When the reaction Mo(cht)(CO)3 → Mo(cht)(CO)2* + CO* (Mo(cht)(CO)3 = tricarbonyl(cycloheptatriene)molybdenum) at a full inhibitor layer of 3-hexyne (bound by hexyne → C6H9* + ½ H2; 3.4 per nm²), less one molecule per cell, on bare W(110) slab (lateral cell area: 1.48 nm²) is calculated with r2SCAN+rVV10 (remark: not checked against measurements; a spectator ligand has slipped on or left its metal), the E(adsorbed products) − E(separated reactants) is -2.94 eV.

We ran r2SCAN+rVV10 on strontium-doped ZrO2 in the polar Pca2_1 phase, Sr on 3.12% of cation sites with compensating V_O on 1.56% of O sites ((001) layer under equibiaxial strain of +2%, one Zr31SrO63 special quasi-random cell, domain-wall-free switching through Pbcm with oxygen displaced across the cation layers) (remark: not checked against measurements) and found that its transition-state energy for polarization switching, relative to the initial polar state is 135.4 meV per formula unit, its energy difference between the reversed and initial states at fixed dopant positions is 0.0 meV per formula unit and its P_s along c (ΔP/2) is 68.0 μC/cm2.

When the aqueous half-reaction [RuO2F2(OH)]⁻ + H2O + 2 H⁺ + 2 e⁻ ⇌ [RuF2(OH)3(H2O)]⁻ is calculated with PBE0-D3(BJ)/SMD//B3LYP-D4 with no outer waters (remark: the same calculation in ωB97M-V/SMD missed its lab check; the method's mean absolute error on like measurements is 0.38 V), the E⁰ vs. standard hydrogen electrode is 1.01 V.

When hydroxyl-terminated m-HfO2 (-111), 2.3 terminal plus 2.3 bridging OH per nm², at a HF coverage of 0.8 per nm² (lateral cell area of 1.31 nm²) is calculated with r2SCAN+rVV10, the shift of the vacuum level from the unmodified surface, relative to the potential deep in the slab is 0.00 eV.

When the reaction Ti-O + H2O → Ti-OH + H-O of one molecule with one Ti-O bond in amorphous TiSi2O6 (at one 1.79 Å bond picked as typical, with the attacked Ti bonded to 4 O, and the leaving O to 1 Si and 1 Ti at an angle of 165° to the bond) is calculated with r2SCAN+rVV10 (remark: not checked against measurements; a learned potential made the glass; other bonds change too; the search is unsure in glasses with a metal; counted from a lower form of the glass), the relative energy ΔE of the reactant complex (free gas + empty glass = 0) is -0.90 eV.

We ran PBE0-D3(BJ)//ωB97X-D3(BJ) on the gas-phase dissociation mmp → CH3OCH2C(CH3)2 + O (parent molecule: 1-methoxy-2-methyl-2-propoxyl radical) (remark: not checked against measurements) and found that its bond dissociation energy at 0 K is 3.92 eV.

When a regular O atom near the interface of amorphous SiO2 on amorphous InGaZnO4 (model 2) (1.8 Å into the amorphous SiO2 from interface 2, total charge +1, reaction: O-H → H on another O, sought towards the channel's middle) is calculated with r2SCAN meta-GGA (remark: one path at one site in one model; only H's modes are counted; not checked against measurements), the ΔZPE of the forward barrier for H is -0.035 eV, the ΔZPE of the forward barrier for D is -0.025 eV, the ΔE_ZPE,rev (H) is -0.037 eV, the ZPVE correction to the reverse reaction barrier with D is -0.026 eV, the change in reaction energy due to zero-point energy, for hydrogen is 0.001 eV and the ZPE(final state) − ZPE(initial state), D isotope is 0.001 eV.

When the dissociative (e,2e) ionization of gas-phase CuCl(PH3) to PH3⁺ and neutral CuCl is calculated with B2GP-PLYP-D3(BJ)//ωB97X-D3(BJ) (remark: not checked against measurements), the thermochemical threshold at 0 K is 11.56 eV.